First-principles data

CaLaMg (space group I4mm)
functional: hybrid DFT (HSE06)
remark: doubtful: it includes the strain energy of another functional's geometry
formation energy per atom: -0.03 eV atom⁻¹

Mg2HfAsO6 (space group R3)
functional: AM05
remark: doubtful: it includes the strain energy of another functional's geometry
formation energy per atom: -2.37 eV atom⁻¹

YSb2 (space group P4/nmm)
functional: PET-OMat-S (machine-learned potential)
formation energy per atom: -0.68 eV atom⁻¹

VO (space group F-43m)
functional: hybrid DFT (HSE06)
remark: not the ground state
formation energy per atom: -2.12 eV atom⁻¹
measured: VO (Fm-3m): formation enthalpy -432 kJ/mol (298 K)

WTi2Al3 (space group Amm2)
functional: RPA@r²SCAN
formation energy per atom: -0.22 eV atom⁻¹

ordered In0.25Al0.75Sb0.75As0.25 (space group P3m1)
functional: DFT (r2SCAN)
formation energy per atom: -0.28 eV atom⁻¹

Hf3Fe4Ga (space group R-3m)
functional: rVV10
formation energy per atom: -0.28 eV atom⁻¹

WSSe (space group Pm)
functional: DFT (LDA)
remark: doubtful: it includes the strain energy of another functional's geometry
formation energy per atom: -0.81 eV atom⁻¹

FeCo2 (space group Cmmm)
functional: PET-OMat-S (machine-learned potential)
remark: not the ground state
formation energy per atom: 0.02 eV atom⁻¹

Nb2WSi3C6 (space group P3m1)
functional: DFT (PBEsol)
formation energy per atom: 0.07 eV atom⁻¹

Ba2MoO5 (space group I4mm)
functional: DFT (PBEsol)
formation energy per atom: -2.55 eV atom⁻¹

Gd2S3-type Sc2O3 (space group Pnma)
functional: DFT (r2SCAN)
formation energy per atom: -3.72 eV atom⁻¹
measured: Sc2O3 (Ia-3): formation enthalpy -1905 kJ/mol

Sc2V3Rh (space group R-3m)
functional: AM05
formation energy per atom: -0.17 eV atom⁻¹

CuCdAlSe3 (space group Cm)
functional: DFT (LDA)
remark: doubtful: it includes the strain energy of another functional's geometry
formation energy per atom: -0.56 eV atom⁻¹

Mg2TaN3 (space group C2/m)
functional: SevenNet-0 (machine-learned potential)
formation energy per atom: -1.15 eV atom⁻¹

MnNiAl2 (space group P4/mmm)
functional: DFT (r2SCAN)
formation energy per atom: -0.50 eV atom⁻¹